DFT results

r²SCAN+rVV10 run on organosilicate glass (SiCOH) with two methyl groups to three Si (modelled as Si27C18O45H54), reaction Si-CH3 + HF → Si-F + CH4 of one molecule with one Si-CH3 bond, at one 1.84 Å bond picked for a low product, with the attacked Si bonded to 3 O and 1 C, and the leaving C to 3 H and 1 Si at angles of 107°, 112° and 113° to the bond, before the molecule comes (remark: the glass is a bond-switching model) finished: Bader charge on the attacked Si atom = 3.15 e, QTAIM charge of the leaving C atom = -0.76 e
r²SCAN+rVV10 run on non-crystalline SiCN hydrogenated to 39 at.% H (cell formula Si36N22C28H54), reaction Si-N + HCl → Si-Cl + H-N of one molecule with one Si-N bond, at one 1.77 Å bond picked for a low transition state, with the attacked Si bonded to 1 H, 1 N and 2 C, and the leaving N to 1 H and 2 Si at angles of 114° and 121° to the bond, before the molecule comes (remark: the glass is a bond-switching model) finished: Bader charge on the attacked Si atom = 2.83 e, QTAIM charge of the leaving N atom = -1.95 e
r²SCAN+rVV10 run on hydrogenated amorphous SiC with 42 atomic percent hydrogen (simulated as Si40C44H60), reaction Si-CH3 + NH3 → Si-NH2 + CH4 of one molecule with one Si-CH3 bond, at one 1.85 Å bond picked for a low transition state, with the attacked Si bonded to 4 C, and the leaving C to 3 H and 1 Si at angles of 105°, 111° and 116° to the bond, before the molecule comes (remark: the glass is a bond-switching model) finished: Bader charge on the attacked Si atom = 2.78 e, QTAIM charge of the leaving C atom = -0.76 e
r²SCAN+rVV10 run on amorphous SiOCN containing 11 atomic percent hydrogen (modeled as Si40O40N18C10H14), reaction Si-O + H2O → Si-OH + H-O of one molecule with one Si-O bond, at one 1.65 Å bond picked for a low transition state, with the attacked Si bonded to 2 O and 2 N, and the leaving O to 2 Si at an angle of 134° to the bond, before the molecule comes (remark: the glass is a bond-switching model) finished: Bader charge on the attacked Si atom = 3.18 e, QTAIM charge of the leaving O atom = -1.63 e
r²SCAN+rVV10 run on densified vitreous SiO2, reaction Si-O + H2O → Si-OH + H-O of one molecule with one Si-O bond, at one 1.62 Å bond picked for a low transition state, with the attacked Si bonded to 4 O, and the leaving O to 2 Si at an angle of 138° to the bond, with the molecule beside it, before it reacts (remark: the glass is a bond-switching model) finished: Bader charge on the attacked Si atom = 3.28 e, QTAIM charge of the leaving O atom = -1.61 e, net atomic charge of the molecule's O from Bader analysis = -1.40 e, q_Bader(transferred H) = 0.68 e